| crystal | symmetry | case | theory | remark | result |
|---|---|---|---|---|---|
| an interstitial O2 molecule in amorphous Ga-Zn oxide (Ga:Zn = 1:5) | - | charge -1, as a superoxide ion, with O bonded to Ga at 2.17 Å, Zn at 2.27 Å, and O bonded to Ga at 2.09 Å, Zn at 2.22 Å | r²SCAN | a learned potential made the glass | oxygen–oxygen bond length 1.330 Å; highest harmonic vibrational frequency of the defect atoms (host fixed) 1114 1/cm; ⟨q_Bader⟩ of those O atoms -0.43 e |
| aqueous cleavage of the Si-N bond of Si(NH2)2F-NHSiH3 (a cluster model of silicon nitride) by NH2OH (by its O) | - | associative pathway, 3 additional explicit waters, etchant concentration 1 mol/L | ωB97M-V/SMD//B3LYP-D4 | this method missed its lab check; probably overstates the barrier, as another protonated group would leave first; ωB97M-V's Si-N barriers are far below those from measured etch rates | gas-phase electronic term ΔE‡_gas of the Gibbs energy of activation at 25 °C 43.8 kJ mol⁻¹; continuum solvation correction ΔΔG_solv to the free-energy barrier at 25 °C 23.9 kJ mol⁻¹; ZPE part of the Gibbs barrier (25 °C) -6.6 kJ mol⁻¹; thermal enthalpy contribution to ΔG‡ at 25 °C -1.5 kJ mol⁻¹; ΔG‡ − ΔH‡ at 25 °C (entropic term, −TΔS‡) 1.6 kJ mol⁻¹ |
| gas-phase reaction CH3NC(CH3)NCO → CH3NCCH2 + NHCO | - | - | RPBE//PBE0-D3(BJ) | not checked against measurements | enthalpy of reaction at 298 K 87.7 kJ mol⁻¹ |
| bare monoclinic ZrO2(-111) | - | C atom (in CHO2; bonded to H and 2 O) of reacted HCOOH (split into CHO2 (on Zr) and H (on O)), coverage 0.75 per nm² | r²SCAN+rVV10 | other products may be lower | carbon–hydrogen bond length 1.10 Å; smallest bond length d(C–O) 1.25 Å; largest bond length d(C–O) 1.26 Å; Δz above the uppermost heavy atom of the adsorbate-free surface 1.5 Å |
| Au3In3Sr | Pmmn, No. 59 | relaxed using the r2SCAN functional, a the shortest axis and c the longest | LAK + Boltzmann transport with a constant mean free path | the same calculation in r2SCAN missed its lab check; a component's sign depends on the scattering that is assumed | initial slope dρ_H/dB of the ordinary Hall resistivity for B ∥ a at 295 K (negative if electron-like) 1.84 ×10⁻¹⁰ m³/C; low-field ordinary Hall constant at 295 K for a field applied along the b direction (positive if hole-like) 2.17 ×10⁻¹⁰ m³/C; low-field ordinary Hall coeff. (295 K, B ∥ c, n-type negative) 1.79 ×10⁻¹⁰ m³/C; ordinary Hall coefficient R0 in the weak-field limit at 295 K, averaged over directions (negative for electron-like carriers) 1.93 ×10⁻¹⁰ m³/C |
| reaction RhCp(CO)2* + O* → Rh(CO)2* + cyclo[CH(O)CHCHCHCH]* on Rh(111) precovered with 10.2 O per nm² | - | slab cell with a surface area of 1.57 nm² | RPBE//rev-vdW-DF2 | the barrier may be far too high, as the path may not begin at the reactant's lowest pose; the layer rearranges into a higher form than its reference, and a lower one may exist; the barrier may be too low, as DFT didn't follow the whole path; only an estimate, as no saddle converged | activation barrier from reactants adsorbed at infinite separation 2.73 eV |
| amorphous In-Ga-Zn oxide (In:Ga:Zn = 2:1:1) | - | O atom (of a hydroxyl; neighbours In at 2.18 Å (which has 5 O), In at 2.28 Å (6 O), In at 2.38 Å (5 O); H at 0.977 Å; 0.98 Å from the defect) at interstitial H (charge +1; as a hydroxyl; nearest metals In at 2.6 Å, Ga at 2.6 Å, In at 2.7 Å, Ga at 2.8 Å and In at 2.8 Å), 1 eV broadening, energy scale calibrated to ZnO's measured peak | r²SCAN with half a core hole | such values missed their lab check; a learned potential made the glass | O K-edge XANES onset energy at σ = 0.25 Mb 533.46 eV; spectral centroid Ec of the oxygen K-edge absorption in the range 528 to 548 eV 539.78 eV; O K-edge XAS peak position (1st of 4 peaks) 536.0 eV; energy of the 2nd of 4 peaks in the O K-edge XANES 537.5 eV; energy of the 3rd of 4 peaks in the O K-edge XAS spectrum 540.1 eV; O K-edge XAS peak position (4th of 4 peaks) 544.1 eV |
| cubic gallium(III) phosphide | - | P-site N, uncharged defects, concentration 1×10^20 cm^-3 | HSE06 (partly with r²SCAN force constants) + T-matrix and Boltzmann transport | the same calculation in r2SCAN missed its lab check | lattice thermal conductivity κL at 200 K 128 W/mK; lattice thermal conductivity κL at 400 K 62.8 W/mK; lattice thermal conductivity κL at 600 K 40.5 W/mK |
| single Cu adatom at a B-type step on Cu(111) with Si in every other edge site | - | - | transition-state theory on r²SCAN+rVV10 | this method missed its lab check on barriers; the added element's arrangement is assumed; only a scale, as the barrier is under 3 kT | terrace site-to-site jump frequency per path at 250 °C 1.9e+11 s⁻¹; terrace site-to-site jump frequency per path at 400 °C 3.2e+11 s⁻¹ |
| the gas-phase reaction Ag(NEtMe) → AgH + MeN=CHMe | - | - | transition-state theory on CCSD(T)//PBE0-D3(BJ) | not checked against measurements | log10 of the high-pressure-limit rate constant in s⁻¹ at 200 °C -3.5; log10 of the high-pressure-limit rate constant in s⁻¹ at 300 °C -0.6; log10 of the high-pressure-limit rate constant in s⁻¹ at 400 °C 1.5 |
| ferroelectric o-phase (Pca21) Hf0.5Zr0.5O2 (001) layer between two grounded W (110) contacts | - | 8 cation planes thick, ordered alloy, bcc W strained to fit the film, abrupt single-domain model, polarization counted from cubic fluorite, with 1/2 O added and 1/2 H added for each outermost cation at its top interface, polarized toward the top interface | r²SCAN+rVV10 | not checked against measurements; includes any change in the interface's reconstruction | energy change from the stoichiometric interface (relative to O2 and H2 at 0 K, uncorrected) -4.55 eV per OH added |
| Br atom elimination from RuBr(CO)2 upon gas-phase electron capture to leave the Ru(CO)2⁻ anion | - | - | B2GP-PLYP-D3(BJ)//ωB97X-D3(BJ) | not checked against measurements | thermochemical onset at 0 K 1.86 eV |
| gaseous GaH | - | name: gallium monohydride | ωB97M-V//ωB97X-D3(BJ) | - | energy change of the cation on relaxation from the neutral geometry 0.00 eV |
| reaction cyclo[CCCHCHCHCH]* → CCHCHCHCHC* on Si-terminated C54-TiSi2(111) | - | - | optB88-vdW//rev-vdW-DF2 | not checked against measurements | ΔrE for separately adsorbed species 0.99 eV |
| elementary step cyclo[CCCHCHCH]_ads → CCHCHCHC_ads at the Al/Rh-terminated RhAl(110) surface | - | - | harmonic transition-state theory on RPBE//rev-vdW-DF2 | - | base-10 logarithm of the forward reaction rate constant in s⁻¹ at 200 °C 3.5; base-10 logarithm of the forward reaction rate constant in s⁻¹ at 300 °C 5.2; base-10 logarithm of the forward reaction rate constant in s⁻¹ at 400 °C 6.4; log10 of the reverse rate constant in s⁻¹ at 300 °C 8.1 |
| β-ZrF4(100) | - | reaction ZrI* + 3 F* → Zr vacancy + ZrF3I(g) at a top Zr atom (originally bonded to 6 F), 1.54 nm² cell | RPBE//r²SCAN+rVV10 | not checked against measurements | etch product desorption energy 0.42 eV |
| HfO2/SiO2/Si(001) stack with La doping in the dielectric | - | mean line of the regular Si atoms inside the amorphous SiO2 on the channel's upper face in a stack | r²SCAN ΔSCF on HSE06 geometries | one small model of the interface; the frozen core made Si's shifts 12% too large in test molecules; includes this model's interface dipole | Si 2p core-level shift with respect to the mean binding energy in the silicon interior 3.88 eV |
| iron in place of indium plus added hydrogen close to where amorphous Al2O3 meets the (001) surface of bixbyite-phase In2O3 | - | distance to interface 1: 3.7 Å, bixbyite In2O3 side | r²SCAN | one site in one model; not checked against measurements | energy change on passivation, with atoms drawn from or returned to molecular H2 and the Fermi energy at the bandgap center of bixbyite-phase In2O3 (negative if energy is released) -1.21 eV |
| the aqueous cleavage of the Si-O bond of Si(NH2)(OH)2-OSiH3 (a cluster model of silicon oxynitride) by F⁻ | - | 3 further explicit waters, etchant at 1 mol/L, associative path | r²SCAN-D4/SMD//B3LYP-D4 | this method missed its lab check | Gibbs free energy of activation ΔG‡ at 25 °C for the greatest climb from the reactants or any previously reached minimum 49.9 kJ mol⁻¹; log10 of the per-bond transition state theory rate in s⁻¹ at 25 °C in 1 M etchant 4.0 |
| one In atom on freestanding single-layer h-BN with an isolated N monovacancy | - | transition state for permeation through the layer | r²SCAN+rVV10 | - | deformation energy of the sheet 7.68 eV |
| ZrO2 (polar orthorhombic Pca2₁) doped with Yb on 12.5% of the cation sublattice and charge-balanced by vacancies on 3.12% of O sites | - | σ = 0, Zr28Yb4O62 SQS (one configuration), homogeneous P reversal through P4_2/nmc | r²SCAN+rVV10 | 4f levels left out | volume per cation at the transition state 34.27 Å³; computed electronic band gap (at the transition state) 4.14 eV |
| ion-pair process e⁻ + SiCl2(OSiH3)(g) → SiCl2⁻(g) + SiH3O⁺(g, rearranged) + e⁻ | - | - | ωB97M-V//ωB97X-D3(BJ) | not checked against measurements | thermochemical onset at 0 K 8.67 eV |
| C diffusion along the Σ3(112)[1-10] symmetric tilt GB in bcc W | - | - | RPBE | the same calculation in r2SCAN missed its lab check | activation energy for diffusion along [1-10] (including any defect formation energy) 2.32 eV; activation energy for diffusion along [11-1] (including any defect formation energy) 2.54 eV; change in diffusion activation energy from bulk to boundary (direction of lowest activation energy) 0.84 eV; difference between grain-boundary and bulk activation energies plus segregation energy (lowest-barrier direction) -0.71 eV |
| amorphous TiO2 film surface with an areal OH density of 4.1/nm² | - | MoCl5 adsorbed on a full inhibitor layer of butanethiol (bound by BuSH + OH* → C4H9S* + H2O; 2.7 per nm²), less one molecule per cell,, in-plane cell area 1.46 nm² | rev-vdW-DF2//r²SCAN+rVV10 | not checked against measurements; one patch of a glass that a learned potential made | ΔE_ads for the molecularly adsorbed state (negative = stable) -1.64 eV |
| individual Ag adatom at the Co(0001) B-step with triangular microfacets | - | - | transition-state theory on RPBE | the same calculation in r2SCAN+rVV10 missed its lab check on barriers; the prefactor is assumed, and may be tenfold off | kex,down per path (T = 25 °C) 0.47 s⁻¹; kex,down per path (T = 100 °C) 140 s⁻¹; kex,down per path (T = 250 °C) 89000 s⁻¹; kex,down per path (T = 400 °C) 3.2e+06 s⁻¹ |
| surface reaction Ru(PF2)(PF3)_ads → Ru(PF2)_ads + PF3_ads over Ru(0001) | - | - | optB88-vdW//rev-vdW-DF2 | the same calculation in rev-vdW-DF2 missed its lab check | activation energy (Ea) relative to the adsorbed reactant state 0.27 eV |
| gas-phase reaction ZrPh4 → ZrPh3 + Ph | - | - | a collision-limit estimate on ωB97M-V//PBE0-D3(BJ) | not checked against measurements | log10 of the upper-bound first-order rate constant (s⁻¹) in the high-pressure limit at 200 °C -19.2; log10 of the upper-bound first-order rate constant (s⁻¹) in the high-pressure limit at 300 °C -12.3; log10 of the upper-bound first-order rate constant (s⁻¹) in the high-pressure limit at 400 °C -7.5 |
| an extra Ti atom in amorphous TiSi | - | relaxed from the largest voids, mean over sites | RPBE on r²SCAN geometries | not checked against measurements; a learned potential made the glass | solution energy relative to bulk Ti -0.16 eV |
| gas-phase reaction Ti(C5Me5)(OMe)3 + H2O → Ti(OH)(OMe)3 + C5Me5H | - | - | r²SCAN-D4//PBE0-D3(BJ) | not checked against measurements | enthalpy of reaction at 298 K 13.9 kJ mol⁻¹ |
| solid Ti(C6H8N)(NMe2)2Cl (C6H8N has SMILES Cc1ccc(C)[n-]1) | - | molecular solid crystallizing in P21/c, primitive cell containing 4 formula units | rev-vdW-DF2 | - | average Ti-Cl bond distance 2.324 Å; average Ti-N bond distance 2.028 Å; average Ti-C bond distance 2.407 Å; smallest intermolecular Cl–H separation 2.69 Å; smallest intermolecular C–H separation 2.72 Å; smallest intermolecular N–H separation 2.68 Å |
| Sr-Sn co-doped wurtzite AlN with 8.33% Sr and 8.33% Sn on the cation sites | - | fully relaxed Al40Sr4Sn4N48 supercell, one special quasi-random structure | r²SCAN+rVV10 | - | mass density 3.907 g/cm^3; effective polar phonon frequency perpendicular to c 597 1/cm; ω_eff,∥ of the polar phonons (∥ c) 521 1/cm |
| Cu substituting for one Si atom at a depth of 0.4 Å in Sc-terminated ScSi(010) | - | axes c < a < b | r²SCAN+rVV10 on rescaled rev-vdW-DF2 geometries | the same calculation in rev-vdW-DF2 missed its lab check on pure metals; reference state: run without spin, though it may be magnetic | energy of segregation from the corresponding site 5.4 Å deep to this site (negative if favorable) -0.22 eV |